Computed values

orthorhombic Bi2PtSr3 (space group #62) by r²SCAN+rVV10 => bulk elastic modulus 39 GPa
orthorhombic YLaBaSiO3N2 (space group #69) by r2SCAN => crystal density 6.10 g/cm3, crystal binding energy relative to isolated atoms 6.26 eV/atom
hexagonal SnNaN (space group #186) by r²SCAN+rVV10 => bulk elastic modulus 60 GPa
trigonal Rh7La8 (0001) surface (space group #164) by r2SCAN => surface energy γ 0.98 J m-2
trigonal Hf2GeAsS4 (space group #164) by HSE06 => calculated band-gap energy 0.82 eV
cubic Ir2Ta4N (1 1 1) surface (space group #227) by r2SCAN => surface energy γ 2.61 J m-2
orthorhombic Bi2O2S (space group #58) by HSE06 => calculated smallest direct band-gap energy Eg,dir 2.04 eV
c-Zr3N4 (space group I-43d) by a learned potential, on slabs that it relaxed and DFT didn't => average surface energy of the equilibrium crystal shape from slabs relaxed with a machine-learned potential rather than DFT 2.52 J m-2, Wulff area fraction of the main facet family from slabs relaxed with a machine-learning potential but not with DFT 79 %, equilibrium crystal shape (ECS) flatness (slabs relaxed by ML potential, not DFT) 1, elongation of the Wulff polyhedron based on surface slabs relaxed by a machine-learned force field instead of DFT 1, Wulff particle sphericity Ψ (surface slabs relaxed by a machine-learning force field, not DFT) 0.98
monoclinic ordered RbCd0.5Zn0.5HTe (space group #11) by r²SCAN+rVV10 => volume per atom 30.9 Å³ per atom
triclinic TcSc22CdSe24S24 (0 1 1) surface (space group #1) by r2SCAN => surface energy γ 0.24 J m-2
monoclinic TaMnO2N (space group #9) by r²SCAN+rVV10 => magnetization M 0.00 μ_B/atom
Pt2InSb (space group P-6m2) by r2SCAN => formation energy per atom -0.57 eV/atom
trigonal TiCaTeO6 (0001) surface (space group #149) by r2SCAN => surface energy γ 0.90 J m-2
monoclinic TiZnO3 (0 0 1) surface (space group #12) by r2SCAN => surface energy γ 0.82 J m-2
monoclinic PdHg2Rb2I8 (space group #12) by r2SCAN => optical dielectric constant calculated with r2SCAN 4.83
triclinic Rh2Ge3Te3 (space group #2) by r²SCAN+rVV10 => bulk elastic modulus 93 GPa
cubic V5Sr3O12 (space group #230) by r²SCAN+U => shear modulus 58 GPa, Young's modulus E 150 GPa
cubic SrN2O6 (space group #205) by r2SCAN => magnetization M 0.00 μ_B/atom
orthorhombic RhZrGe (1 1 2) surface (space group #62) by r2SCAN => E_vac − EF 4.30 eV
tetragonal V2Y2Si3O12 (space group #142) by r²SCAN+U => site magnetic moment (max.) 1.55 μB, saturation magnetization 0.00 T, energy by which FM order is favored over the best competing order -1 meV per magnetic atom
monoclinic CrAlO3 (space group #15) by HSE06 => calculated smallest direct band-gap energy Eg,dir 4.86 eV, crystal density 4.22 g/cm3, E_hull (compound itself excluded from the hull) 26 meV per atom
tetragonal ZnNd2O4 (space group #138) by r2SCAN (remark: 4f levels left out) => calculated band-gap energy 1.84 eV
trigonal ScS2H (space group #156) by the study of doping limits (r²SCAN+rVV10, against HSE06's band edges) => VBM-referenced Fermi energy at the hole-doping limit 0.88 eV, n-type doping limit below the conduction band minimum 1.58 eV, lower of the n-type and p-type doping limits 0.88 eV
CsLiS (space group P4/nmm) by r²SCAN+rVV10 => volume per atom 25.4 Å³ per atom